First-principles data

crystal  case  method  remark  result
freestanding Hf0.5Zr0.5O2 membrane with (100) faces and 8 cation layers, derived from the tetragonal P42/nmc polymorph  indexed on a 3.6 × 3.6 × 5.2 Å cell, Hf and Zr in alternate planes, 1×2 cell, bare  r2SCAN on r2SCAN+rVV10 geometries  not checked against measurements; it may have no barrier to the lower form; only metastable  surface energy (mean of both faces) 1.60 J/m2; energy relative to the bulk monoclinic (P21/c) phase 576.4 meV per cation; magnitude of the difference between its faces' vacuum levels 0.38 eV
a free-standing (010) film of 6 cation layers cut from antipolar orthorhombic (Pbca) HfO2  indexed on a 10.0 × 5.2 × 5.0 Å cell, at +3% biaxial strain, bare  one-shot HSE06 on r2SCAN+rVV10 orbitals and geometries  not checked against measurements; it may have no barrier to the lower form; only metastable  surface energy (mean of both faces, relative to the equally strained crystal) 1.36 J/m2; energy relative to the bulk monoclinic (P21/c) phase without strain 507.9 meV per cation